Calculated properties

Crystal, Space group, Case, Theory, Remark, Result
ZnAg6Ca2, #164, "Ag-site Ni (NiAg), 1/18 substitution", PBEsol, -, substitution energy 0.43 eV
La2PdCu, Amm2, -, PBEsol, -, density of states within about 0.2 eV of the Fermi level 1.011 states/eV per atom; mean Fermi velocity 3.108 10⁵ m/s
Tl2Te3 (010) surface, #15, 6.5 Å thick film, SG4, doubtful: it includes the strain energy of another functional's geometry, surface energy 0.19 J/m²
Ti2Zr2C3 (001) surface, #12, 15.8 Å thick film, HSEsol, -, density of states within about 0.2 eV of the Fermi level 0.462 states/eV per atom
RhCu8, I4/mmm, "(110) surface, 10.7 Å film", r2SCAN, -, work function 4.55 eV
HfCu4Zn4, I4/mmm, "Li substituting for Zn, 1 in 12", HSE06, -, substitution energy -0.17 eV
Ag4Au3 (010) surface, #71, 10.2 Å thick film, HSE06, -, work function 4.41 eV
Ti3Zr3GeSi2, #189, -, r2SCAN, -, volume 17.8 Å³ per atom
InPO4 (100) surface, #82, 5.2 Å thick film, LDA, -, electron affinity 5.48 eV
Hf6InN, R-3, "neutral N vacancy, 32-atom cell, from the pure elements", PET-OMat-S (machine-learned potential), -, defect formation energy 3.75 eV
GaRh5S8, #119, "neutral Rh monovacancy (VRh) (6-fold site), 28-atom cell, chemical potentials of the pure elements", r2SCAN, -, defect formation energy 1.53 eV
MoN, P3m1, "Si substituting for Mo, 1 in 18", HSE06, -, density of states within about 0.4 eV of the Fermi level 0.407 states/eV per atom